Simulation summary

1. diffusion of the interstitial F in bulk RuAl: DFT (PBEsol) (remark: the same calculation in r2SCAN missed its lab check) migration energy 0.12 eV
2. wurtzite AlN [P63mc], Si on Al's site next to Zn on Al's site, charge +1, spin 1/2, about C1 symmetry, nucleus: Al with 4 N at 1.87 to 1.90 Å, 1.9 Å from the atom with the most spin: r2SCAN on HSE06 geometries aluminum-27 nuclear quadrupole coupling eQV_zz/h 4.37 MHz, atomic spin population (Voronoi partitioning) -0.003 electrons
3. intermediate in the aqueous oxidation of the Si-Ge bond of Si(GeH3)(OH)F-GeH3 (a cluster model of SiGe) by peracetic acid, 3 further explicit waters, etchant at 1 mol/L, multistep oxidation; at this point: adduct: B3LYP-D4/C-PCM Si–Ge distance to the leaving group 2.415 angstrom
4. gaseous W(CO)2(NO), name: dicarbonyl(nitrosyl)tungsten: binary-encounter-Bethe (BEB) theory on G0W0 levels//ωB97X-D3(BJ) (remark: not checked against measurements) electron-impact TICS at 50 eV 15.0 Å², electron-impact TICS at 70 eV 16.1 Å², electron-impact TICS at 100 eV 16.0 Å², electron-impact TICS at 200 eV 13.2 Å², electron-impact TICS at 500 eV 7.99 Å², electron-impact TICS at 1000 eV 4.92 Å²
5. a-InGaZnO (In:Ga:Zn = 1:2:1), 12 non-hydroxyl O atoms (those within 4 Å of the defect) at interstitial H (charge +1; as a hydroxyl; nearest metals Ga at 2.5 Å, Ga at 2.5 Å, Zn at 2.9 Å, In at 3.0 Å and In at 3.9 Å): r2SCAN meta-GGA (remark: not checked against measurements; a learned potential made the glass; without the cell's charged background, about 0.2 eV higher per unit of positive charge) mean O 1s ΔBE (initial state, same atoms, defective minus defect-free) 0.15 eV
6. gaseous Pt(CO)2(thf)⁻, doublet, in loosely held pieces, anion of: dicarbonyl(tetrahydrofuran)platinum: ωB97X-D3(BJ) closest Pt-C distance 1.889 angstrom
7. TiBr4 adsorbed on Al-terminated γ-TiAl(110) precovered with 8.8 H per nm², 1.37 nm² cell: RPBE//rev-vdW-DF2 (remark: the same calculation in rev-vdW-DF2 missed its lab check on clean surfaces) adsorbate binding energy (negative = attractive) -1.42 eV, adsorption energy difference from the bare surface (positive if weaker) -0.24 eV
8. reaction of the F⁻ anion with Hf(OH)3–OHf(OH)3 (model compound for HfO2) that cleaves the Hf–O linkage in water, 2 further explicit waters, etchant at 1 mol/L, a path on which the metal first binds the new group: r2SCAN-D4/SMD//B3LYP-D4 (remark: this method missed its lab check; the metal has fewer neighbors than in many solids, so may react far more easily than its film; the metal may hold too few waters; ωB97M-V's barriers on metals are below measured ones; forms with a further bridge, which can be much lower, were left out) Gibbs free energy barrier at 25 °C (largest rise from the reactants or any preceding minimum) 48.8 kJ mol⁻¹, log10 of the Eyring rate constant per bond (s⁻¹) at 25 °C and 1 M etchant 4.2
9. gas-phase oxidative addition Mo(EtCp)2 + H2O → MoH(EtCp)2(OH): transition-state theory with Eckart tunneling on PBE0-D3(BJ)//ωB97X-D3(BJ) (remark: the same calculation in ωB97M-V missed its lab check on rates; needs a change of spin, so may be far slower; another path, which needs no crossing of spins, may set the rate; may be far slower at low pressure) log10 of the high-pressure rate constant k∞ (cm³ molecule⁻¹ s⁻¹) on the singlet potential energy surface at T = 100 °C -22.1, log10 of the high-pressure rate constant k∞ (cm³ molecule⁻¹ s⁻¹) on the singlet potential energy surface at T = 200 °C -20.6, log10 of the high-pressure rate constant k∞ (cm³ molecule⁻¹ s⁻¹) on the singlet potential energy surface at T = 300 °C -19.5, log10 of the high-pressure rate constant k∞ (cm³ molecule⁻¹ s⁻¹) on the singlet potential energy surface at T = 400 °C -18.7
10. the reaction Ir(EtCp)(chd)* + O* → Ir(chd)* + cyclo[C(CH2CH3)(O)CHCHCHCH]* on Ir(111) precovered with 7.4 O per nm², 1.61 nm² cell, chd: 1,3-cyclohexadiene: harmonic transition-state theory on RPBE//rev-vdW-DF2 (remark: includes a transfer of charge that depends on the cell, and is probably overstated; an adsorbed state may be short-lived; the path may rise further; only an estimate, as no saddle converged; may be too fast, as any rise to the separated fragments isn't counted) base-10 logarithm of the per-site forward rate constant in s⁻¹ at 200 °C and unit coverages -11.1, base-10 logarithm of the per-site forward rate constant in s⁻¹ at 300 °C and unit coverages -6.8, base-10 logarithm of the per-site forward rate constant in s⁻¹ at 400 °C and unit coverages -3.9
11. N2 molecule at an interstitial site in amorphous InGaZnO with an In:Ga:Zn ratio of 2:3:1: HSE06 (relaxed in HSE06) (remark: a learned potential made the glass; not checked against measurements; a lower hop is often missed; one hop doesn't show how mobile it is) standard deviation of the lowest single-hop N2 migration barrier over void-adjacent sites in charge state 0 0.71 eV
12. clean (0001) facet of α-Al2O3, etch step NF3(g) → F (on 1 Al) + NF2 (on 1 O), with the surface's O-Al and O-Al formed (NF3 breaking its N-F bond), 1.37 nm² cell: rev-vdW-DF2//r2SCAN+rVV10 (remark: not checked against measurements; a lower path may exist) reaction barrier with respect to the adsorbed reactant 0.30 eV, TS energy relative to separated reactants -0.16 eV, activation barrier in the reverse direction 1.60 eV, overall barrier (largest rise from any state to a later one) 0.30 eV